wurtzite AlN (P63mc), Ga on Al's site next to Ge on Al's site, charge 0, spin 1/2, about Cs symmetry, nucleus: Al with 4 N at 1.89 to 1.91 Å, 2.93 Å from the atom with the most spin, mean of 2 alike / DD-PBE0 on HSE06 geometries (remark: this charge is never the stable one; the isotropic part lacks core polarization) / ²⁷Al isotropic hyperfine coupling constant -10.2 MHz / ²⁷Al dipolar hyperfine coupling b (A∥ = a_iso + 2b) 1.65 MHz
sapphire (Al2O3), substitutional Bi impurity at the Al site, charge -1, spin 1/2, about C3 symmetry, nucleus: Al with 6 O at 1.88 to 1.99 Å, 3.2 Å from the atom with the most spin / PBEsol on HSE06 geometries (remark: the isotropic part lacks core polarization) / ²⁷Al isotropic hyperfine coupling constant 13.0 MHz / ²⁷Al dipolar hyperfine coupling b (A∥ = a_iso + 2b) 2.38 MHz